Computed values

Formula	Symmetry	Case	Theory	Remark	Result
CaZr2SeO8	No. 65	constrained to the CaZr2TeO8 lattice	GGA-PBEsol	without LO-TO splitting	ω_max(Γ) 710 cm⁻¹
TaPtZn2	No. 99	-	vdW-DF2	-	computed bandgap energy 0.0 eV
SrHfSb	No. 139	-	SG4	-	lowest ω_opt(Γ) (< 0 if imaginary) 80.56 cm⁻¹
GaAl3P2NAs	No. 6	-	r²SCAN	-	mean N–neighbor distance (4 nearest neighbors) 2.044 angstrom; mean P–neighbor distance (4 nearest neighbors) 2.364 angstrom
SrSnSe2	No. 8	-	r²SCAN	-	heat of formation -1.4 eV atom⁻¹
CuAg3Si2Se6	No. 1	-	HSE	-	volume 24 Å³ per atom
SrZnSi	No. 194	-	r²SCAN	-	volume 24 Å³ per atom
Hg3SSeTe	No. 8	constrained to the Cd3SSeTe lattice	HISS+SOC	doubtful: the gap is so narrow that the bands may be crossed or inverted	computed Eg^dir 0.075 eV